Calculated properties

Compound; Space group; Case; Functional; Remark; Result; observed
YAl3N4; Cm; interstitial B, an ordered alloy; DFT-HSE06; "a charge may not be stable; a lower state may be missing; the host's gap may be too narrow; this method missed its lab check"; "(−1/−2) level relative to the valence band maximum 3.67 eV; (−1/−2) level's depth below the conduction band minimum 0.07 eV"; -
cubic boron nitride; -; As interstitial defect; DFT-HSE06; "a lower state may be missing; not converged with the cell's size; the host's gap may be too narrow; the guest may have taken a host atom's site; this method missed its lab check"; "(+3/+1) level relative to the valence band maximum 1.45 eV; (+3/+1) level's depth below the conduction band minimum 4.34 eV; (+1/0) level relative to the valence band maximum 2.77 eV; (+1/0) level's depth below the conduction band minimum 3.02 eV; (0/−1) level relative to the valence band maximum 3.10 eV; (0/−1) level's depth below the conduction band minimum 2.69 eV"; -
niobium occupying one tungsten site in a single layer of 2H-WS2 in vacuum with both in-plane lattice constants expanded by 4%; -; -; DFT-HSE06; such values missed their lab check; "(0/−1) level relative to the valence band maximum 0.55 eV; (0/−1) level's depth below the conduction band minimum 0.83 eV; ε(0/-1) − E_vac -5.34 eV"; -
β-Si3N4; P63/m; Sb on Si's site, net spin 0 μB at charge -1 and 1 μB at charge -2; DD-r²SCAN; it has rearranged away from the named sites; "(−1/−2) level relative to the valence band maximum 5.63 eV; (−1/−2) level's depth below the conduction band minimum 1.32 eV"; -
1T-PtS2 (monolayer, free-standing), defect: Bi adatom; -; -; rev-vdW-DF2; such values missed their lab check; "(+2/+1) level relative to the valence band maximum -0.47 eV; (+2/+1) level's depth below the conduction band minimum 2.23 eV; ε(+2/+1) − E_vac -7.03 eV; (0/−1) level relative to the valence band maximum 1.33 eV; (0/−1) level's depth below the conduction band minimum 0.43 eV; ε(0/-1) − E_vac -5.24 eV"; -
monoclinic gallium oxide; -; O-site As, on the O site with 3 Ga neighbours at a mean 1.91 Å, net spin 1 μB at charge 0 and 0 μB at charge -1; DFT-HSE06; one charge is never the lowest (negative U); "(0/−1) level relative to the valence band maximum 2.90 eV; (0/−1) level's depth below the conduction band minimum 1.31 eV"; -
3C-SiC; F-43m; Ga on C's site; DFT-HSE06; not checked against measurements; "(+2/+1) level relative to the valence band maximum 0.76 eV; (+2/+1) level's depth below the conduction band minimum 1.46 eV; (+1/0) level relative to the valence band maximum 1.18 eV; (+1/0) level's depth below the conduction band minimum 1.05 eV; (0/−1) level relative to the valence band maximum 1.65 eV; (0/−1) level's depth below the conduction band minimum 0.58 eV"; SiC (3C, F-43m): defect level above the valence band = 343 meV, or 0.343 eV (for Ga, acceptor, photoluminescence), defect level above the valence band = 0.344 eV (for Ga, 300 K, acceptor)
ferroelectric orthorhombic hafnium oxide; -; Hf-site Re; r²SCAN with HSE06 band edges; "spin-orbit coupling matters here, and is left out; less sure for a partly filled d or f shell; the host's gap may be too narrow"; "(0/−1) level relative to the valence band maximum 4.22 eV; (0/−1) level's depth below the conduction band minimum 1.86 eV"; -
zinc blende boron phosphide; -; Mo interstitial defect; r²SCAN with HSE06 band edges; "a lower state may be missing; less sure for a partly filled d or f shell"; "(+1/0) level relative to the valence band maximum 0.76 eV; (+1/0) level's depth below the conduction band minimum 1.20 eV"; -
α-gallium nitride; -; complex of N-site O and a vacant N site, in its lowest form at each charge; DFT-r2SCAN; "the pair may not be bound; its two charges lie on unlike sites or axes; not checked against measurements"; "(+2/+1) level relative to the valence band maximum 1.83 eV; pressure coefficient of the (+2/+1) charge transition level with respect to the valence band edge -10 meV/GPa; pressure derivative of the (+2/+1) level depth below the conduction-band minimum 46 meV/GPa"; -
zinc blende Si0.5Ge0.5; -; complex of a vacant Si site and a H interstitial defect, an ordered alloy, in its lowest form at each charge; DFT-r2SCAN; not checked against measurements; "(+1/0) level relative to the valence band maximum 0.00 eV; pressure coefficient of the (+1/0) charge transition level with respect to the valence band edge -19 meV/GPa; pressure derivative of the (+1/0) level depth below the conduction-band minimum 2 meV/GPa"; -
ceria (CeO2); -; Cl interstitial defect; G0W0@r²SCAN + r²SCAN relaxation energies; "a lower state may be missing; r2SCAN misplaces the host's 4f levels; the host's gap may be too narrow; not converged with the cell's size; not checked against measurements"; (+1/−1) level relative to the valence band maximum 1.49 eV; -
Se adsorbed on free-standing single-layer GaSe; -; -; rev-vdW-DF2; "the same atoms are lower as another defect; such values missed their lab check"; "(−1/−2) level relative to the valence band maximum 2.56 eV; (−1/−2) level's depth below the conduction band minimum -0.69 eV; ε(-1/-2) − E_vac -3.46 eV"; -
cubic calcium fluoride; -; F-site O, in its lowest form at each charge; DFT-HSE06; "a doubtful state; not checked against measurements"; "(+1/0) level relative to the valence band maximum 2.21 eV; pressure coefficient of the (+1/0) charge transition level with respect to the valence band edge -34 meV/GPa; pressure derivative of the (+1/0) level depth below the conduction-band minimum 110 meV/GPa"; -
a vacancy of O in free-standing monolayer SnO; -; -; rev-vdW-DF2; such values missed their lab check; "(−1/−2) level relative to the valence band maximum 2.98 eV; (−1/−2) level's depth below the conduction band minimum 0.07 eV; ε(-1/-2) − E_vac -2.60 eV"; -
α-arsenic triselenide; -; As-site In, on the 4e site with 3 Se neighbours at a mean 2.42 Å; DFT-HSE06; "a lower state may be missing; a charge may not be stable"; "(0/−1) level relative to the valence band maximum 1.91 eV; (0/−1) level's depth below the conduction band minimum 0.14 eV"; -
B-tantalum pentoxide; -; Ag interstitial defect; r²SCAN with HSE06 band edges; "a lower state may be missing; less sure for a partly filled d or f shell; an unsure finite-size correction; the host's gap is unsure"; "(+4/+3) level relative to the valence band maximum 0.87 eV; (+4/+3) level's depth below the conduction band minimum 3.87 eV"; -
zinc blende gallium arsenide; F-43m; Fe interstitial defect; DD-RSH-CAM; "a lower state may be missing; spin-orbit coupling matters here, and is left out; less sure for a partly filled d or f shell; this method missed its lab check"; "(+2/+1) level relative to the valence band maximum 0.80 eV; (+2/+1) level's depth below the conduction band minimum 0.77 eV"; -
2H-aluminum nitride; -; Cr interstitial defect; r²SCAN with HSE06 band edges; "a lower state may be missing; less sure for a partly filled d or f shell; the host's gap may be too narrow"; "(+1/0) level relative to the valence band maximum 4.35 eV; (+1/0) level's depth below the conduction band minimum 1.25 eV"; -
t-zirconia; -; Zr-site B; DD-RSH-CAM; this method missed its lab check; "(+3/−1) level relative to the valence band maximum 2.33 eV; (+3/−1) level's depth below the conduction band minimum 4.33 eV"; -
N on As's site in free-standing monolayer arsenene (buckled honeycomb); -; -; r²SCAN+rVV10; such values missed their lab check; "(+1/0) level relative to the valence band maximum -0.48 eV; (+1/0) level's depth below the conduction band minimum 2.40 eV; ε(+1/0) − E_vac -6.14 eV"; -
diamond cubic Si; Fd-3m; Cr on Si's site, in its lowest form at each charge; DFT-HSE06; -; "(0/−1) level relative to the valence band maximum 0.89 eV; pressure coefficient of the (0/-1) charge transition level with respect to the valence band edge -4 meV/GPa; pressure derivative of the (0/-1) level depth below the conduction-band minimum -14 meV/GPa"; -
low quartz (silica); -; Si-site Sc, in its lowest form at each charge; HSEsol; not checked against measurements; "(0/−1) level relative to the valence band maximum 1.38 eV; pressure coefficient of the (0/-1) charge transition level with respect to the valence band edge 11 meV/GPa; pressure derivative of the (0/-1) level depth below the conduction-band minimum 93 meV/GPa"; -
interstitial Cu atom in organosilicate glass (SiCOH) with 25% CH2 bridges; -; mean over cells' lowest sites; DD-PBE0 on r²SCAN geometries; "not checked against measurements; the glass is a bond-switching model"; (+1/−1) level relative to the valence band maximum 5.34 eV; -
ordered Ga0.125Al0.875N; Cm; Al-site Hf, an ordered alloy, on the 4b site with 4 N neighbours at a mean 1.89 Å; r²SCAN with HSE06 band edges + a polaron self-interaction correction; "spin-orbit coupling matters here, and is left out; less sure for a partly filled d or f shell; the host's gap may be too narrow; this method missed its lab check"; "(+1/0) level relative to the valence band maximum 4.51 eV; (+1/0) level's depth below the conduction band minimum 0.72 eV"; -
vacancy of S beside a vacancy of S in the same plane in free-standing monolayer MoSSe (Janus 2H); -; -; DFT-HSE06; "the same atoms are lower as another defect; such values missed their lab check"; "(0/−1) level relative to the valence band maximum 1.58 eV; (0/−1) level's depth below the conduction band minimum 0.53 eV; ε(0/-1) − E_vac -4.49 eV"; -
Zr on W's site beside O on Se's site in free-standing monolayer 2H-WSe2; -; -; r²SCAN+rVV10 + SOC; such values missed their lab check; "(0/−1) level relative to the valence band maximum 0.37 eV; (0/−1) level's depth below the conduction band minimum 1.04 eV; ε(0/-1) − E_vac -4.72 eV; (−1/−2) level relative to the valence band maximum 1.31 eV; (−1/−2) level's depth below the conduction band minimum 0.10 eV; ε(-1/-2) − E_vac -3.78 eV"; -
ordered Hf0.5Zr0.5O2; P2_1; Zr-site Al, an ordered alloy; DFT-HSE06; "the host's gap may be too narrow; not checked against measurements"; "(+1/−1) level relative to the valence band maximum 1.33 eV; (+1/−1) level's depth below the conduction band minimum 4.41 eV"; -
OH on Se's site in free-standing monolayer 1T-HfSe2; -; -; dielectric-dependent range-separated hybrid r²SCAN; "a shallow level, mostly set by the cell's size; depends on the cell's size; one charge is never the lowest in HSE06 (negative U); such values missed their lab check"; "(+1/0) level relative to the valence band maximum 1.51 eV; (+1/0) level's depth below the conduction band minimum 0.55 eV; ε(+1/0) − E_vac -4.98 eV"; -
CuAu-I ordered In0.5Ga0.5As; -; Ga-site Ir, net spin 0 μB at charge +2 and 1 μB at charge +1; DFT-HSE06; -; "(+2/+1) level relative to the valence band maximum 0.04 eV; (+2/+1) level's depth below the conduction band minimum 0.59 eV"; -
Mo–S divacancy in freestanding monolayer 2H-MoS2; -; -; dielectric-dependent range-separated hybrid r²SCAN; such values missed their lab check; "(+1/0) level relative to the valence band maximum 0.43 eV; (+1/0) level's depth below the conduction band minimum 2.33 eV; ε(+1/0) − E_vac -6.23 eV; (0/−1) level relative to the valence band maximum 1.51 eV; (0/−1) level's depth below the conduction band minimum 1.24 eV; ε(0/-1) − E_vac -5.15 eV"; -
interstitial Cu impurity in hydrogenated silicon carbonitride dielectric (amorphous SiCN:H, [H] = 39 at.%); -; mean over cells' lowest sites; DFT-r2SCAN; "not checked against measurements; the glass is a bond-switching model; an electronic state is unsure; inside a band"; (+2/+1) level relative to the valence band maximum -0.54 eV; -